{"formula": "CoIr₁₂Mn₃", "sg": "P4/mmm", "xc": "r2SCAN + SOC", "magnetocrystalline anisotropy energy per unit volume [MJ/m³]": -4.16, "E_MCA [meV per magnetic atom]": -1.4}
{"formula": "FeRh5Pd2", "sg": "I4/mmm", "xc": "r2SCAN + SOC", "magnetocrystalline anisotropy energy per unit volume [MJ/m³]": 0.18, "E_MCA [meV per magnetic atom]": 0.13, "anisotropy field [T]": 0.80}
{"formula": "TaMn2Al5", "sg": "I4/mmm", "xc": "r2SCAN + SOC", "magnetocrystalline anisotropy energy per unit volume [MJ/m³]": -0.30, "E_MCA [meV per magnetic atom]": -0.11}
{"formula": "Al₃Co₂", "sg": "I4/mmm", "xc": "r2SCAN + SOC", "magnetocrystalline anisotropy energy per unit volume [MJ/m³]": -0.13, "E_MCA [meV per magnetic atom]": -0.024}
{"formula": "Pd₆SnTi₅", "sg": "Immm", "xc": "r2SCAN + SOC", "magnetocrystalline anisotropy energy per unit volume [MJ/m³]": 0.24, "E_MCA [meV per magnetic atom]": 0.058, "anisotropy field [T]": 2.0, "magnetic hardness parameter κ": 1.83, "upper bound on (BH)_max [kJ/m³]": 18}
{"formula": "MnPd12Ag3", "sg": "P4/mmm", "xc": "r2SCAN + SOC", "magnetocrystalline anisotropy energy per unit volume [MJ/m³]": -0.041, "E_MCA [meV per magnetic atom]": -0.063}
{"formula": "CoPd₂", "sg": "Pnma", "xc": "r2SCAN + SOC", "magnetocrystalline anisotropy energy per unit volume [MJ/m³]": 0.17, "E_MCA [meV per magnetic atom]": 0.045, "anisotropy field [T]": 0.56, "magnetic hardness parameter κ": 0.60, "upper bound on (BH)_max [kJ/m³]": 120}
{"formula": "FeRh₂V", "sg": "P4/mmm", "xc": "r2SCAN + SOC", "magnetocrystalline anisotropy energy per unit volume [MJ/m³]": -0.39, "E_MCA [meV per magnetic atom]": -0.065}